Relaxed structures from a DFT study of the Sb vacancy at the Al core of the 30° Shockley partial in AlSb (F-43m)

They can include metastable forms and reference structures, such as a clean host or a free molecule. Learned potentials proposed many of the starting structures, and made any amorphous part.

The defect in the dipole's cell (Al288Sb287, charge -1), relaxed in r2SCAN:
575
Lattice="23.3494 -21.4254 1.0394 22.1577 21.4254 -0.9375 0 0 17.4789" pbc="T T T"
Sb 13.609 10.271 -0.425
Al 31.301 11.137 -0.318
Al 16.138 11.199 -0.316
Sb 16.145 13.901 -0.339
Sb 18.734 6.687 -0.222
Sb 26.32 6.668 -0.169
Al 21.266 7.567 -0.179
Al 28.835 7.555 -0.216
Sb 21.231 10.241 -0.206
Sb 28.795 10.228 -0.233
Al 23.757 11.125 -0.191
Sb 23.751 13.802 -0.165
Al 18.696 14.748 -0.212
Al 26.27 14.69 -0.187
Sb 23.885 3.105 -0.084
Al 18.808 4.014 -0.14
Al 26.401 3.994 -0.1
Sb 18.749 17.429 -0.147
Sb 26.29 17.366 -0.111
Al 21.289 18.306 -0.082
Al 24.032 0.434 0.049
Al 16.58 0.459 0.05
Sb 14.12 -0.485 0.139
Al 29.317 -3.111 0.238
Al 14.146 -3.168 0.301
Sb 34.479 -3.903 0.399
Al 11.688 -6.865 0.506
Al 34.451 -6.599 0.501
Sb 11.714 -4.234 0.509
Sb 9.139 -7.631 0.645
Al 6.636 -3.153 0.766
Al 37.025 -2.99 0.801
Sb 6.674 -0.458 0.922
Al 4.218 0.483 1.027
Sb 44.744 -0.432 1.101
Al 42.192 0.468 1.095
Sb 37.137 -0.34 1.296
Sb 4.591 3.139 1.315
Al 7.16 4.011 1.389
Sb 7.228 6.691 1.489
Al 37.559 4.111 1.657
Sb 37.61 6.768 1.691
Al 9.781 7.551 1.692
Al 12.341 11.181 1.742
Sb 12.436 3.077 1.821
Al 32.596 7.619 1.835
Sb 32.573 10.281 1.849
Sb 35.063 3.26 1.864
Al 14.968 4.011 1.947
Sb 14.909 6.69 1.854
Al 17.443 7.592 1.935
Sb 17.417 10.276 1.883
Sb 10.424 -0.665 1.999
Al 30.18 3.993 2.032
Sb 22.536 6.67 2.015
Sb 30.105 6.673 1.96
Al 25.059 7.554 2.016
Sb 25.018 10.229 1.992
Al 27.537 11.114 1.959
Al 19.955 11.151 1.963
Sb 19.958 13.831 1.977
Sb 27.521 13.787 1.982
Al 22.491 14.712 2.019
Sb 20.089 3.114 2.068
Sb 27.672 3.104 2.089
Al 22.615 3.997 2.09
Sb 22.534 17.39 2.097
Al 25.06 18.286 2.093
Sb 25.342 -0.456 2.228
Sb 32.73 -0.458 2.188
Al 27.864 0.432 2.197
Sb 17.749 -0.446 2.294
Al 12.814 0.449 2.253
Al 20.263 0.447 2.25
Sb 20.357 -18.297 2.394
Al 22.882 -17.401 2.351
Sb 22.975 -14.721 2.442
Al 25.503 -13.829 2.449
Al 23.001 -6.684 2.446
Sb 22.949 -4.01 2.373
Al 17.889 -3.12 2.405
Al 25.476 -3.128 2.376
Al 17.968 -13.802 2.516
Sb 17.979 -11.129 2.542
Sb 25.543 -11.15 2.481
Al 28.075 -10.262 2.524
Al 20.496 -10.245 2.487
Sb 20.479 -7.57 2.467
Sb 28.076 -7.585 2.495
Sb 15.385 -4.027 2.502
Sb 30.578 -4.014 2.475
Al 33.107 -3.081 2.523
Al 15.427 -6.704 2.556
Al 30.61 -6.689 2.57
Al 10.398 -3.282 2.62
Sb 33.163 -11.177 2.677
Al 12.94 -10.283 2.695
Sb 12.925 -7.62 2.719
Sb 35.715 -7.55 2.716
Al 35.049 0.705 2.655
Al 7.876 -6.76 2.845
Al 38.259 -6.667 2.915
Sb 7.883 -4.093 2.901
Sb 38.309 -3.987 2.966
Al 8.134 0.456 2.998
Al 40.868 -3.123 3.111
Sb 3.013 -0.453 3.204
Al 0.501 0.46 3.241
Sb 41.105 -0.455 3.348
Al 38.611 0.423 3.449
Sb 8.485 3.081 3.56
Sb 38.783 3.115 3.785
Al 11.066 3.911 3.937
Sb 11.066 6.614 3.908
Al 36.369 7.617 3.901
Sb 33.833 6.818 4.032
Al 13.604 7.554 4.017
Sb 13.607 10.247 3.951
Al 33.874 4.177 4.059
Sb 18.724 6.682 4.136
Sb 21.227 10.243 4.15
Sb 28.804 10.234 4.136
Al 16.148 11.142 4.069
Al 31.318 11.129 4.059
Sb 16.167 13.823 4.071
Sb 16.259 3.116 4.174
Sb 31.434 3.103 4.217
Al 18.797 4.006 4.228
Sb 26.333 6.666 4.201
Al 21.258 7.566 4.185
Al 28.849 7.559 4.152
Al 23.754 11.131 4.172
Sb 23.757 13.811 4.194
Al 18.706 14.706 4.176
Al 26.28 14.701 4.178
Sb 26.328 17.383 4.249
Sb 23.895 3.106 4.286
Al 26.411 3.989 4.272
Sb 18.756 17.381 4.26
Al 21.291 18.283 4.305
Sb 29.037 -0.464 4.449
Sb 21.571 -0.449 4.426
Al 24.087 0.436 4.416
Al 31.536 0.408 4.405
Al 16.418 0.451 4.446
Sb 24.131 -18.294 4.531
Al 26.671 -17.393 4.545
Al 19.124 -17.398 4.606
Sb 26.765 -14.716 4.638
Al 21.722 -13.826 4.638
Sb 24.262 -7.581 4.642
Sb 19.165 -4.014 4.586
Sb 26.742 -4.025 4.588
Al 21.68 -3.122 4.553
Al 29.27 -3.129 4.629
Sb 13.884 -0.466 4.562
Sb 19.205 -14.717 4.685
Al 29.306 -13.829 4.704
Sb 21.748 -11.146 4.669
Sb 29.353 -11.146 4.723
Al 16.725 -10.255 4.743
Al 24.272 -10.258 4.663
Sb 16.705 -7.583 4.726
Al 19.218 -6.689 4.656
Al 26.792 -6.699 4.666
Al 14.102 -3.138 4.676
Al 31.895 -10.255 4.838
Sb 31.916 -7.562 4.779
Sb 34.483 -3.911 4.766
Sb 14.217 -11.153 4.851
Al 11.63 -6.699 4.889
Al 34.452 -6.614 4.87
Sb 11.592 -3.998 4.894
Sb 9.133 -7.623 5.019
Al 6.696 -3.155 5.128
Al 37.069 -3.09 5.178
Sb 6.925 -0.468 5.234
Al 35.118 0.712 5.266
Al 4.38 0.453 5.361
Sb 44.793 -0.462 5.533
Al 42.298 0.452 5.594
Sb 37.44 -0.475 5.689
Sb 4.606 3.123 5.678
Al 7.169 3.996 5.74
Sb 7.233 6.678 5.848
Al 37.61 4.064 6.016
Sb 37.631 6.73 6.059
Al 9.782 7.542 6.056
Al 12.337 11.167 6.112
Sb 12.393 3.048 6.213
Sb 35.12 3.223 6.187
Sb 14.895 6.662 6.231
Sb 32.575 10.27 6.241
Al 14.943 3.98 6.326
Sb 30.103 6.676 6.339
Al 17.44 7.553 6.309
Al 32.602 7.605 6.258
Sb 17.428 10.227 6.26
Al 19.961 11.122 6.335
Al 27.531 11.109 6.326
Sb 20.091 3.119 6.433
Al 30.175 3.998 6.389
Sb 22.533 6.674 6.38
Al 25.057 7.554 6.379
Sb 25.011 10.228 6.357
Sb 19.979 13.797 6.353
Sb 27.51 13.781 6.354
Al 22.504 14.699 6.39
Sb 32.987 -0.396 6.545
Sb 27.669 3.101 6.472
Al 22.617 3.999 6.457
Sb 22.561 17.377 6.465
Al 25.08 18.287 6.454
Sb 17.777 -0.452 6.597
Sb 25.322 -0.459 6.644
Al 20.284 0.449 6.584
Al 27.838 0.43 6.647
Al 22.881 -17.397 6.735
Sb 20.359 -18.298 6.781
Sb 22.974 -14.719 6.817
Al 25.499 -13.822 6.823
Sb 20.476 -7.575 6.846
Al 22.997 -6.689 6.824
Sb 15.387 -4.037 6.842
Sb 22.942 -4.014 6.755
Sb 30.596 -3.996 6.839
Al 17.89 -3.126 6.76
Al 25.467 -3.131 6.761
Al 12.66 0.43 6.803
Al 17.979 -13.812 6.895
Sb 17.981 -11.138 6.921
Sb 25.541 -11.143 6.851
Al 20.496 -10.251 6.864
Al 28.075 -10.256 6.898
Sb 28.082 -7.576 6.865
Al 15.432 -6.713 6.913
Al 30.618 -6.678 6.938
Al 33.13 -3.056 6.887
Sb 33.159 -11.188 7.047
Al 12.944 -10.303 7.041
Sb 12.93 -7.637 7.019
Sb 35.706 -7.565 7.089
Al 7.864 -6.768 7.222
Al 10.367 -3.277 7.192
Al 38.259 -6.716 7.3
Sb 7.856 -4.105 7.305
Sb 38.306 -4.044 7.365
Al 40.858 -3.151 7.505
Sb 3.069 -0.451 7.53
Al 7.975 0.482 7.549
Al 0.555 0.452 7.625
Sb 10.354 -0.657 7.803
Sb 41.066 -0.481 7.78
Sb 8.445 3.11 7.95
Al 38.581 0.449 7.952
Sb 38.77 3.121 8.208
Al 11.043 3.924 8.319
Sb 11.056 6.622 8.283
Al 36.387 7.571 8.284
Sb 13.607 10.244 8.322
Al 33.914 3.997 8.441
Sb 33.878 6.683 8.408
Al 13.598 7.553 8.388
Al 16.158 11.108 8.436
Al 31.298 11.134 8.426
Sb 16.193 13.776 8.433
Sb 16.279 3.115 8.541
Sb 18.73 6.687 8.517
Al 28.834 7.551 8.525
Sb 21.226 10.24 8.532
Sb 28.791 10.225 8.504
Al 23.753 11.124 8.546
Al 18.723 14.685 8.543
Sb 31.421 3.124 8.59
Al 18.806 4.015 8.598
Al 26.404 3.992 8.646
Sb 26.318 6.666 8.572
Al 21.262 7.566 8.558
Sb 23.749 13.799 8.574
Al 26.267 14.689 8.552
Sb 18.806 17.354 8.614
Sb 26.288 17.365 8.63
Sb 23.886 3.105 8.659
Al 21.325 18.28 8.671
Sb 21.52 -0.448 8.81
Sb 29.208 -0.445 8.816
Al 24.043 0.433 8.808
Al 16.576 0.458 8.786
Al 31.747 0.475 8.763
Sb 24.133 -18.298 8.91
Al 26.675 -17.399 8.912
Al 21.662 -3.122 8.927
Sb 14.116 -0.486 8.874
Al 19.125 -17.421 9.007
Sb 26.764 -14.721 9.003
Al 21.719 -13.832 9.016
Sb 21.753 -11.151 9.043
Al 24.276 -10.255 9.037
Sb 24.274 -7.577 9.014
Al 19.202 -6.691 9.029
Al 26.805 -6.687 9.038
Sb 19.145 -4.013 8.96
Sb 26.766 -4.01 8.96
Al 14.143 -3.168 9.039
Al 29.303 -3.118 9.003
Sb 19.206 -14.735 9.067
Al 29.307 -13.844 9.069
Sb 29.348 -11.16 9.092
Al 16.711 -10.266 9.116
Sb 16.686 -7.588 9.1
Sb 31.9 -7.578 9.149
Sb 34.436 -3.946 9.142
Sb 14.201 -11.17 9.225
Al 31.887 -10.268 9.207
Al 11.683 -6.863 9.244
Al 34.429 -6.636 9.24
Sb 11.71 -4.232 9.246
Sb 9.135 -7.633 9.384
Al 6.633 -3.152 9.506
Al 37.012 -3.154 9.543
Sb 6.671 -0.458 9.668
Al 4.214 0.481 9.78
Sb 44.802 -0.461 9.918
Sb 37.172 -0.528 10.001
Al 42.262 0.41 10.02
Sb 4.587 3.138 10.059
Al 7.157 4.008 10.131
Sb 7.225 6.688 10.231
Al 9.778 7.546 10.435
Al 37.629 3.973 10.52
Sb 37.641 6.665 10.451
Al 12.336 11.169 10.483
Sb 12.435 3.075 10.561
Sb 14.909 6.684 10.598
Al 32.604 7.603 10.579
Sb 32.574 10.269 10.585
Sb 10.422 -0.664 10.73
Sb 35.12 3.168 10.656
Al 14.966 4.007 10.688
Sb 30.105 6.676 10.703
Al 17.447 7.575 10.689
Sb 25.012 10.231 10.73
Sb 17.424 10.252 10.655
Al 19.96 11.133 10.716
Al 27.532 11.114 10.695
Sb 19.971 13.809 10.745
Sb 27.518 13.787 10.72
Sb 20.084 3.117 10.808
Sb 27.676 3.102 10.836
Al 22.61 4 10.828
Al 30.181 3.998 10.788
Sb 22.53 6.673 10.754
Al 25.053 7.557 10.753
Al 22.498 14.699 10.77
Al 25.068 18.28 10.844
Sb 22.547 17.373 10.857
Sb 25.369 -0.452 10.989
Sb 17.741 -0.446 11.032
Sb 32.956 -0.397 11.043
Al 12.812 0.448 10.991
Al 20.254 0.449 10.988
Al 27.903 0.432 10.984
Al 22.866 -17.414 11.119
Sb 22.949 -4.011 11.118
Al 17.885 -3.12 11.144
Al 25.477 -3.126 11.127
Sb 20.343 -18.333 11.184
Sb 22.97 -14.733 11.192
Al 25.499 -13.832 11.196
Sb 25.543 -11.151 11.223
Al 20.492 -10.257 11.231
Sb 20.479 -7.579 11.209
Sb 28.087 -7.575 11.237
Al 23 -6.687 11.19
Sb 15.382 -4.028 11.239
Sb 30.607 -3.992 11.22
Al 17.971 -13.831 11.275
Sb 17.979 -11.153 11.287
Al 28.077 -10.256 11.267
Al 15.424 -6.704 11.292
Al 30.623 -6.671 11.314
Al 33.147 -3.058 11.302
Sb 33.159 -11.185 11.419
Al 12.938 -10.285 11.423
Al 10.394 -3.279 11.356
Sb 12.922 -7.621 11.452
Sb 35.711 -7.567 11.452
Al 7.871 -6.757 11.582
Al 38.275 -6.764 11.645
Sb 7.88 -4.091 11.64
Al 35.366 0.664 11.636
Sb 38.367 -4.124 11.652
Al 8.14 0.458 11.736
Al 40.896 -3.17 11.836
Sb 3.033 -0.461 11.972
Al 0.525 0.447 12.039
Sb 40.899 -0.504 12.155
Sb 8.489 3.083 12.299
Al 38.149 -0.281 12.535
Al 41.177 3.914 12.457
Sb 11.069 6.617 12.649
Al 36.377 7.619 12.613
Sb 38.718 2.804 12.658
Al 11.07 3.913 12.678
Sb 13.608 10.253 12.694
Al 33.892 4.152 12.799
Sb 33.849 6.798 12.769
Al 13.606 7.558 12.759
Al 31.314 11.136 12.786
Al 16.145 11.152 12.83
Sb 16.164 13.835 12.84
Sb 16.258 3.116 12.915
Sb 18.725 6.681 12.891
Sb 26.327 6.671 12.937
Al 21.258 7.564 12.931
Al 28.842 7.566 12.887
Sb 21.229 10.239 12.904
Sb 28.8 10.24 12.871
Al 23.756 11.128 12.918
Sb 23.761 13.805 12.946
Al 18.703 14.714 12.93
Al 26.283 14.697 12.922
Sb 23.89 3.109 13.023
Sb 31.443 3.118 12.969
Al 18.796 4.005 12.973
Al 26.404 3.996 13.008
Sb 18.746 17.385 13.023
Sb 26.333 17.377 12.998
Al 21.278 18.28 13.049
Al 24.072 0.439 13.149
Sb 21.56 -0.449 13.16
Sb 29.159 -0.442 13.218
Al 31.695 0.439 13.224
Al 16.413 0.452 13.184
Sb 24.14 -18.299 13.286
Al 26.677 -17.388 13.292
Sb 19.162 -4.014 13.325
Sb 26.765 -4.012 13.331
Al 21.676 -3.121 13.292
Sb 13.88 -0.466 13.301
Sb 19.176 -14.794 13.437
Sb 26.772 -14.709 13.381
Al 21.691 -13.861 13.384
Al 29.313 -13.814 13.445
Sb 21.74 -11.17 13.411
Al 24.265 -10.265 13.403
Sb 24.268 -7.583 13.382
Al 19.216 -6.688 13.393
Al 26.801 -6.69 13.408
Al 14.101 -3.137 13.413
Al 29.302 -3.115 13.377
Sb 29.37 -11.126 13.463
Al 16.723 -10.252 13.476
Sb 16.703 -7.58 13.461
Sb 31.961 -7.515 13.512
Sb 34.628 -3.798 13.477
Sb 14.215 -11.15 13.572
Al 31.913 -10.219 13.575
Al 11.627 -6.693 13.62
Al 34.503 -6.523 13.593
Sb 11.59 -3.993 13.629
Al 37.254 -2.694 13.628
Sb 9.131 -7.619 13.751
Al 6.7 -3.156 13.871
Sb 6.948 -0.471 13.978
Al 4.41 0.453 14.108
Sb 44.717 -0.462 14.285
Al 42.179 0.413 14.346
Al 35.903 0.664 14.441
Sb 4.622 3.126 14.417
Al 7.181 4.006 14.479
Sb 7.243 6.691 14.586
Al 37.611 4.151 14.722
Sb 37.632 6.801 14.784
Al 9.791 7.562 14.793
Al 12.347 11.208 14.845
Sb 35.144 3.237 14.925
Sb 12.397 3.05 14.955
Sb 14.898 6.668 14.973
Al 32.593 7.624 14.971
Sb 17.424 10.248 15.02
Sb 32.571 10.285 14.965
Al 14.946 3.984 15.067
Al 30.165 4.014 15.127
Sb 22.535 6.673 15.122
Sb 30.097 6.689 15.071
Al 17.438 7.568 15.06
Al 25.058 7.555 15.12
Sb 25.015 10.228 15.1
Al 19.96 11.133 15.084
Al 27.534 11.11 15.067
Sb 19.973 13.809 15.107
Sb 27.515 13.781 15.097
Al 22.5 14.704 15.135
Sb 20.091 3.117 15.174
Sb 27.662 3.107 15.201
Al 22.615 4 15.196
Sb 22.551 17.381 15.211
Al 25.074 18.287 15.195
Sb 17.771 -0.451 15.334
Sb 33.285 -0.32 15.311
Al 20.276 0.448 15.319
Al 27.823 0.433 15.348
Sb 25.313 -0.458 15.361
Sb 20.357 -18.331 15.531
Al 22.87 -17.399 15.475
Sb 22.945 -4.011 15.491
Al 17.888 -3.124 15.498
Al 25.471 -3.128 15.495
Al 12.664 0.431 15.546
Sb 22.972 -14.72 15.558
Al 17.983 -13.787 15.619
Al 25.499 -13.815 15.562
Sb 25.55 -11.135 15.589
Al 20.5 -10.24 15.598
Al 28.086 -10.239 15.635
Sb 20.48 -7.567 15.582
Sb 28.108 -7.556 15.601
Al 15.431 -6.708 15.647
Al 23.001 -6.684 15.56
Sb 15.385 -4.033 15.58
Sb 30.668 -3.957 15.569
Al 33.221 -2.99 15.599
Sb 17.986 -11.117 15.653
Sb 12.927 -7.625 15.748
Al 30.65 -6.644 15.67
Sb 33.172 -11.163 15.782
Al 12.94 -10.288 15.76
Sb 35.714 -7.514 15.816
Al 10.372 -3.277 15.934
Al 7.869 -6.768 15.961
Al 38.221 -6.532 15.986
Sb 7.862 -4.106 16.046
Sb 38.238 -3.803 15.988
Al 40.802 -3.033 16.216
Sb 3.072 -0.451 16.257
Al 0.557 0.453 16.328
Al 7.989 0.486 16.291
Sb 40.672 -0.348 16.429
Al 37.976 0.638 16.355
Sb 10.362 -0.659 16.55
Sb 8.453 3.116 16.689
Sb 38.732 3.194 16.919
Sb 11.062 6.636 17.019
Al 36.364 7.634 16.994
Al 11.049 3.934 17.058
Al 33.89 4.062 17.127
Sb 33.859 6.735 17.124
Al 13.603 7.574 17.124
Sb 16.281 3.116 17.282
Sb 31.416 3.125 17.307
Al 31.716 0.459 17.373
Sb 21.513 -0.45 17.54
Sb 29.174 -0.441 17.498
Sb 24.15 -18.297 17.634
Al 26.686 -17.392 17.644
Al 19.1 -17.398 17.716
Sb 26.772 -14.714 17.737
Sb 24.279 -7.572 17.748
Sb 19.145 -4.009 17.696
Sb 26.778 -4.007 17.689
Al 21.662 -3.121 17.661
Sb 19.199 -14.714 17.793
Al 21.715 -13.821 17.75
Al 29.315 -13.834 17.806
Sb 21.756 -11.141 17.778
Sb 29.359 -11.148 17.828
Al 24.279 -10.25 17.773
Al 16.712 -10.249 17.848
Sb 16.687 -7.574 17.836
Al 19.203 -6.684 17.765
Al 26.811 -6.683 17.77
Al 31.898 -10.248 17.944
Sb 31.919 -7.554 17.887
Sb 14.192 -11.122 17.953
